DFT (PBEsol) predicts that monoclinic Fe3CoMn2 (space group C2/m) (under biaxial strain of +1.6% in the (001) plane, other dimensions fixed) (remark: doubtful) has a mean density of states in a window of roughly ±0.2 eV centred on EF of 1.210 states/eV per atom, an electron spin polarization in an energy window around EF of 3.56 %, a maximum spin magnetic moment on a single atom of 1.760 Bohr magnetons, a strain energy per atom of 7.496 meV/atom and a direction-averaged in-plane stress σip (positive for tension) of 7.231 GPa.

OFR2 predicts that hexagonal Mg3Y3PtCu2 (space group P-62m) (at 4 gigapascals) has a mean density of states in a window of roughly ±0.2 eV centred on EF of 0.970 states/eV per atom.

SOGGA11 gives Fe7Pd2 (space group P-3m1) (on the lattice of Fe7Co2) a mean density of states in a window of roughly ±0.2 eV centred on EF of 1.112 states/eV per atom, an electron spin polarization in an energy window around EF of -60.01 % and a maximum spin magnetic moment on a single atom of 2.730 Bohr magnetons.

DFT (PBEsol) predicts that tetragonal V7Mo (space group P4/mmm) has a mean density of states in a window of roughly ±0.2 eV centred on EF of 1.583 states/eV per atom.

DFT (r2SCAN) gives tetragonal AgCo2SbTe4 (space group I-42m) a mean density of states in a window of roughly ±0.2 eV centred on EF of 0.792 states/eV per atom, a C11 of 67.98 GPa, a C12 of 48.45 GPa, a C13 of 51.01 GPa, a C33 of 70.55 GPa and a C44 of -1.74 GPa.

PBEsol+SOC gives tetragonal FeTi2Ga2 (space group P4/mbm) a mean density of states in a window of roughly ±0.2 eV centred on EF of 0.621 states/eV per atom, a maximum spin magnetic moment on a single atom of 1.576 Bohr magnetons and a largest single-atom μ_orb (magnitude) of 0.046 Bohr magnetons.

DFT (r2SCAN) predicts that trigonal TiNb3CN3 (space group P3m1) ((0001)-plane biaxial strain: -0.8%) has a mean density of states in a window of roughly ±0.2 eV centred on EF of 0.410 states/eV per atom, a strain energy per atom of 1.458 meV/atom and a direction-averaged in-plane stress σip (positive for tension) of -2.606 GPa.

TM gives orthorhombic Pb3Cu2O5 (space group Immm) a mean density of states in a window of roughly ±0.2 eV centred on EF of 0.246 states/eV per atom.

TM predicts that orthorhombic CaLaIrZn (space group Amm2) (uniaxial strain ∥ [001]: -2.25%) has a mean density of states in a window of roughly ±0.2 eV centred on EF of 0.657 states/eV per atom and a ⟨vF⟩ of 3.638 10⁵ m/s.

DFT (PBEsol) predicts that rhombohedral Sc4RhCo2Cd (space group R-3m) has a mean density of states in a window of roughly ±0.2 eV centred on EF of 0.573 states/eV per atom, an electron spin polarization in an energy window around EF of 3.49 % and a maximum spin magnetic moment on a single atom of 0.276 Bohr magnetons.

r²SCAN+D3(BJ) predicts that rhombohedral TaS2 (space group R-3m) (uniaxial strain ∥ [11-20]: -3%) has a mean density of states in a window of roughly ±0.2 eV centred on EF of 0.468 states/eV per atom, a ⟨vF⟩ of 5.649 10⁵ m/s, a strain energy per atom of 9.551 meV/atom and a σ (uniaxial, tension positive) of -5.267 GPa.

SOGGA gives orthorhombic MoRu2Co (space group Pmm2) a mean density of states in a window of roughly ±0.2 eV centred on EF of 0.849 states/eV per atom.

hybrid DFT (HSE06) predicts that tetragonal CaLaSe2 (space group P4/mmm) ((001)-plane biaxial strain: +0.75%) has a mean density of states in a window of roughly ±0.2 eV centred on EF of 0.260 states/eV per atom, a ⟨vF⟩ of 8.741 10⁵ m/s, a strain energy per atom of 1.577 meV/atom and a direction-averaged in-plane stress σip (positive for tension) of 1.210 GPa.

optPBE-vdW gives tetragonal EuNiGa6 (space group P4/mmm) a mean density of states in a window of roughly ±0.2 eV centred on EF of 0.459 states/eV per atom and a maximum spin magnetic moment on a single atom of 6.544 Bohr magnetons.

PBEsol+SOC predicts that tetragonal UPSe (space group P4/nmm) (uniaxial strain ∥ [001]: +2.4%) has a mean density of states in a window of roughly ±0.2 eV centred on EF of 1.611 states/eV per atom, a maximum spin magnetic moment on a single atom of 1.538 Bohr magnetons and a largest single-atom μ_orb (magnitude) of 2.047 Bohr magnetons. When unstrained UPSe (ZrSiS type, P4/nmm) is measured, the ordered moment is 1.4 μB (for U).

DFT (r2SCAN) gives rhombohedral GdYAs2 (space group R-3m) a mean density of states in a window of roughly ±0.2 eV centred on EF of 0.080 states/eV per atom, an electron spin polarization in an energy window around EF of 27.81 % and a maximum spin magnetic moment on a single atom of 6.794 Bohr magnetons.